Calculated properties

## Ru2RhAl3 (P4/mmm)
HISS+SOC results
theoretical electronic band gap: 0.00 eV